Q: What does DFT-r2SCAN give for an orthorhombic W2MoSi6(001) slab (C222, orthorhombic) (6.6 Å film)?
A: The specific surface energy is 2.2 J/m2.

Q: What does DFT-PBE give for a trigonal K2Sn2AsSb(11-20) slab (P3m1, trigonal) (6.5 Å film)?
A: The specific surface energy is 0.3 J/m2.

Q: What does DFT (LDA) give for a tetragonal IrPt4(001) slab (I4/m, tetragonal) (5.9 Å film) (remark: doubtful: it includes the strain energy of another functional's geometry)?
A: The specific surface energy is 2.9 J/m2.

Measurements on GaAs (zinc-blende, F-43m) find a surface energy of 0.86 J/m² ((110) face).
Q: What does DFT-PBE give for the (001) surface of SC16 GaAs (Pa-3) (7.1 Å film)?
A: The specific surface energy is 0.2 J/m2.

Task: estimate the DFT (LDA) result for a hexagonal ZrN(10-10) slab (P63/mmc, hexagonal) (8.2 Å film) (remark: doubtful: it includes the strain energy of another functional's geometry).
Answer: specific surface energy 2.0 J/m2

Task: estimate the MEAM (force field) result for a rhombohedral MnFe3(11-20) slab (R-3m, rhombohedral) (3.6 Å film).
Answer: specific surface energy 2.2 J/m2

When Co (Fm-3m) is measured, the mean surface energy is 2.282 J/m² (high temperature, near melting point).
Q: What does DFT (LDA) give for a cubic Co(110) slab (Fm-3m, cubic) (3.7 Å film)?
A: The specific surface energy is 3.2 J/m2.

Task: estimate the PET-OMat-S (machine-learned potential) result for a L10 NiFe(110) slab (8.7 Å film).
Answer: specific surface energy 2.5 J/m2

Task: estimate the DFT (LDA) result for a rhombohedral PbCdSSe(11-20) slab (R3m, rhombohedral) (6.0 Å film).
Answer: specific surface energy 0.5 J/m2

Task: estimate the DFT-r2SCAN result for an AlB2-type CaGa2(11-20) slab (6.5 Å film) (remark: doubtful: it includes the strain energy of another functional's geometry).
Answer: specific surface energy 1.2 J/m2

Q: What does DFT-PBE give for an orthorhombic FeNiGe2(010) slab (Pmn21, orthorhombic) (5.5 Å film) (remark: doubtful: it includes the strain energy of another functional's geometry)?
A: The specific surface energy is 2.1 J/m2.

Q: What does DFT-PBEsol give for a tetragonal HfSiO4(110) slab (I41/amd, tetragonal) (7.0 Å film) (remark: doubtful: it includes the strain energy of another functional's geometry)?
A: The specific surface energy is 1.4 J/m2.

Q: What does DFT-PBE give for a rhombohedral ordered PbS0.75Se0.25(10-10) slab (R-3m, rhombohedral) (4.9 Å film)?
A: The specific surface energy is 0.2 J/m2.

Q: What does DFT-PBE give for an orthorhombic CoNiGeSi(010) slab (Pmn21, orthorhombic) (5.3 Å film) (remark: doubtful: it includes the strain energy of another functional's geometry)?
A: The specific surface energy is 1.9 J/m2.

Task: estimate the revPBE result for a tetragonal LiFeAs(100) slab (P4/nmm, tetragonal) (7.6 Å film) (remark: doubtful: it includes the strain energy of another functional's geometry).
Answer: specific surface energy 1.0 J/m2

Q: What does DFT-PBEsol give for a CuPt-type In0.5Ga0.5As(11-20) slab (6.2 Å film)?
A: The specific surface energy is 0.6 J/m2.

Q: What does PET-OMat-S (machine-learned potential) give for a hexagonal NaSnP(11-20) slab (P63mc, hexagonal) (7.9 Å film)?
A: The specific surface energy is 0.5 J/m2.

Task: estimate the PET-OMAD-S (machine-learned potential) result for an orthorhombic Ag3Sn(100) slab (7.3 Å film).
Answer: specific surface energy 0.8 J/m2

Task: estimate the PET-OMat-S (machine-learned potential) result for the (110) surface of TiTaRu2 (P4/mmm) (6.5 Å film).
Answer: specific surface energy 2.3 J/m2

Task: estimate the DFT-PBEsol result for a monoclinic OsRuAl4(110) slab (C2/m, monoclinic) (5.9 Å film).
Answer: specific surface energy 2.6 J/m2

Q: What does DFT-PBEsol give for the (110) surface of TiVGe2Si2 (F222) (10.3 Å film)?
A: The specific surface energy is 2.2 J/m2.

Q: What does PET-MAD-S 1.6 (machine-learned potential) give for the (001) surface of PtGa (P213) (9.9 Å film)?
A: The specific surface energy is 1.2 J/m2.

Q: What does DFT-r2SCAN give for an orthorhombic PbCaH4(100) slab (Pmn21, orthorhombic) (9.0 Å film)?
A: The specific surface energy is 0.3 J/m2.

In experiments on Al2O3 (phase not stated), the mean surface energy is 0.905 J/m² (polycrystal).
Q: What does PBE+D3(BJ) give for the (110) surface of theta-Al2O3 (C2/m) (8.6 Å film) (remark: doubtful: it includes the strain energy of another functional's geometry)?
A: The specific surface energy is 2.3 J/m2.